{"formula": "amorphous oxide with a metal composition of In:Ga:Zn = 2:3:1", "case": "O atom (bonded to 1 In and 2 Ga; 2.82 Å from the defect) at interstitial H (charge -1; as a hydroxyl; nearest metals Ga at 2.4 Å, Zn at 2.6 Å, In at 2.8 Å, Ga at 3.0 Å and Ga at 3.1 Å)", "xc": "HSE06 on r2SCAN geometries", "remark": "such values missed their lab check; a learned potential made the glass; metals trap two of the electrons, and in HSE06 such forms are almost never as stable as charge +1; includes a lasting rearrangement of the glass", "nuclear quadrupole coupling constant C_Q of ¹⁷O [MHz]": 3.73}
{"formula": "TiAlN2", "sg": "I41/amd", "case": "interstitial C, another low site, C takes a site of N and pushes that atom out, C next to 3 Al and 3 Ti, host N displaced off the lattice sites, 0.04 Å from the nearest ideal N site", "xc": "r2SCAN", "partial charge on carbon from Bader analysis [e]": -2.43, "carbon atomic volume V from Bader partitioning [Å³]": 13.6}
{"formula": "amorphous In-Ga-Zn oxide (In:Ga:Zn = 5:1:6)", "case": "Zn atom (neighbours O at 1.84, 1.87 and 1.93 Å; nearest metal Zn at 3.01 Å; 2.29 Å from the defect) at an O vacancy (charge +2; the missing O was bonded to 4 Zn; nearest metals Zn at 2.0 Å, Zn at 2.1 Å, Zn at 2.1 Å, Zn at 2.3 Å and Ga at 3.3 Å)", "xc": "r2SCAN ΔSCF", "remark": "not checked against measurements; a learned potential made the glass; without the cell's charged background, about 0.2 eV higher per unit of positive charge", "Zn 2p core-level shift (CLS) from the mean Zn binding energy in the pristine film [eV]": 0.96}
{"formula": "pristine Ir(111)", "case": "C atom (bonded to 3 H and C; one of 6 alike) of intact adsorbed W(NtBu)2(NMe2)2, coverage 0.63 × 10¹⁴ cm⁻²", "xc": "PBEsol ΔSCF on r2SCAN+rVV10 geometries", "remark": "its lab check passed, but had no case like this; a charge-transfer final state, so the main line may lie higher", "BE(C 1s) relative to the Fermi edge with single-line experimental calibration [eV]": 284.87}
{"formula": "hydroxylated (-111) surface of monoclinic ZrO2 with 4.5 bridging OH groups per nm²", "case": "C atom (bonded to 2 H and 2 C; one of 2 alike) of intact adsorbed Ru(EtCp)2, coverage 0.75 × 10¹⁴ cm⁻²", "xc": "PBEsol ΔSCF on r2SCAN+rVV10 geometries", "remark": "not checked against measurements", "core-level C 1s binding-energy shift (relative to C bonded to 2 H and 2 C in gaseous Ru(EtCp)2) [eV]": -0.56}
{"formula": "otherwise hydrogen-terminated InN(0001) 2×2 surface with nitrogen adatoms", "case": "reaction SiH3* + H* → SiH4(g) (recombinative desorption) at an adatom and the nearest rest atom (N-SiH3 and In-H), 1.30 nm² slab cell", "xc": "rev-vdW-DF2//r2SCAN+rVV10", "remark": "not checked against measurements; a structure isn't fully relaxed; the reference surface relaxed to a lower form", "net reaction energy to the desorbed, separated products [eV]": 2.85, "desorption energy of the gaseous product [eV]": 0.33}
{"formula": "anatase TiO2 with 1 Gd for Ti and 1 Ta for Ti in 16 formula units", "case": "lowest arrangement found, stress-free, space group P1, the ideal anatase cell's axes a ≤ b", "xc": "r2SCAN+rVV10", "remark": "this method missed its lab check; the cell is polar, so this may be a frozen ferroelectric's response", "soft-mode frequency ωs in the a direction [cm-1]": 250, "wavenumber of the soft transverse optical phonon polarised along b [cm-1]": 236, "soft-mode frequency (E ∥ c) [cm-1]": 311, "ratio of the soft-mode dielectric strength to the ionic permittivity along a": 0.44, "relative contribution of the soft mode to the lattice dielectric constant along b": 0.20, "relative weight of the soft mode in the phonon part of the permittivity (E ∥ c)": 0.20}
{"formula": "hydroxylated m-HfO2(-111) slab with 2.3 singly coordinated and 2.3 bridge-bonded OH groups per nm² of surface", "case": "surface O atom (bonded to 3 Hf, and to Ti of the adsorbate; 1.2 Å below the adsorbate-free surface's top heavy atom) beside intact adsorbed TiF4, coverage 0.76 × 10¹⁴ cm⁻²", "xc": "HSE06 ΔSCF on r2SCAN+rVV10 geometries", "remark": "its lab check passed, but had no case like this", "EB(O 1s) (adsorbate-free surface E_vac = 0, calibrated to one experimental line) [eV]": 535.49, "O 1s core-level shift with respect to the substrate line [eV]": 0.30}
{"formula": "CH2 on N's site in free-standing monolayer h-BN", "xc": "dielectric-dependent range-separated hybrid r2SCAN", "remark": "the same atoms are lower as another defect; such values missed their lab check", "trap level Et − Ev (+/0) [eV]": 3.78, "(+1/0) charge transition level relative to the vacuum level [eV]": -4.06, "trap level Et − Ev (0/−) [eV]": 3.89, "(0/-1) charge transition level relative to the vacuum level [eV]": -3.95}
{"formula": "neutral loss of AsH3 on electron ionization of gaseous WOCl4(AsH3) (products: WOCl4⁺ + AsH3 + 2 e⁻)", "xc": "CCSD(T)//ωB97X-D3(BJ)", "remark": "not checked against measurements; some of this molecule's thresholds have a large triples correction", "thermodynamic threshold (T = 0 K) [eV]": 10.73}
{"formula": "gas-phase dissociation ScCl2(OtBu)⁻ → ScCl2 + OtBu⁻", "xc": "ωB97M-V//ωB97X-D3(BJ)", "remark": "not checked against measurements; unsure, as CCSD(T) disagrees", "dissociation energy (T = 0 K) [eV]": 4.59}
{"formula": "Ta2N", "sg": "P-3m1", "case": "free-standing 0.82 nm diameter [10-10] nanowire, 21 atoms per repeat, as Ta14N7", "xc": "RPBE on rescaled r2SCAN geometries", "remark": "another spin state competes", "density of states at the Fermi level [states/(eV atom)]": 0.717}
{"formula": "amorphous In-Ga-Zn oxide (In:Ga:Zn = 3:2:1)", "case": "In atom (neighbours O at 2.05, 2.16, 2.19, 2.21, 2.36 and 2.60 Å; nearest metal Zn at 3.18 Å; 4.51 Å from the defect) at an O vacancy with one H 3.1 Å away (charge 0; as H on metal; the missing O was bonded to 2 In and 2 Ga; the metals nearest to the vacant site are Zn at 2.2 Å, In at 2.2 Å, In at 2.3 Å, In at 2.5 Å and Ga at 3.6 Å)", "xc": "LAK on r2SCAN geometries", "remark": "not checked against measurements; a learned potential made the glass; it may ionize in a larger cell; the isotropic part lacks core polarization; this form is never the stable one in HSE06", "a_iso(¹¹⁵In) [MHz]": 289, "principal hyperfine parameter Aii of ¹¹⁵In (smallest in magnitude) [MHz]": 287, "intermediate-magnitude principal value of the ¹¹⁵In hyperfine tensor [MHz]": 287, "principal value of A(¹¹⁵In) with the largest magnitude [MHz]": 294}
{"formula": "gas-phase abstraction Ru(CH2CHCHCH2)(PhEt) + NH2 → Ru(cyclo[C(CHCH3)CHCHCHCHCH])(CH2CHCHCH2) + NH3", "case": "PhEt: ethylbenzene", "xc": "PBE0-D3(BJ)//ωB97X-D3(BJ)", "remark": "the same calculation in ωB97M-V missed its lab check on transition metals' reaction enthalpies", "heat of reaction ΔH at 298 K [kJ mol⁻¹]": -77.0}
{"formula": "α-cristobalite SiO2(101) surface with a single-silanol density of 4.9 nm⁻²", "case": "reaction O-SiH2(NMe2)* + O3 → O-SiH(NMe2)(OOOH)* (oxidant's insertion; following O-H* + SiH2(NMe2)2 → O-SiH2(NMe2)* + HNMe2; the grafted Si is bonded to one O of the surface), 1.63 nm² slab cell", "xc": "r2SCAN+rVV10", "remark": "not checked against measurements", "adsorption energy prior to reaction, negative for binding [eV]": -0.57, "product energy referenced to the separated reactants [eV]": -3.79}
{"formula": "the aqueous cleavage of the Ge-Ge bond of Ge(GeH3)(OH)2-GeH3 (a cluster model of germanium) by F⁻", "case": "6 further explicit waters, etchant at 1 mol/L, associative path", "xc": "ωB97M-V/SMD//B3LYP-D4", "remark": "this method missed its lab check", "electronic energy of the reactant complex relative to the isolated reactants [kJ mol⁻¹]": -60.4, "ΔE_elec of TS1 (Ge-F formation) vs. separated reactants [kJ mol⁻¹]": -19.1, "electronic energy of intermediate 1 (adduct) referenced to the infinitely separated reactants [kJ mol⁻¹]": -26.4, "relative electronic energy of TS2 (Ge–Ge scission, separated reactants = 0) [kJ mol⁻¹]": 38.6, "electronic energy change from the isolated reactants to the second intermediate (bond cleaved, center bearing a new group) [kJ mol⁻¹]": 29.0, "electronic energy of the third transition state (hydrogen transfer) with respect to the separated reactants [kJ mol⁻¹]": 58.9}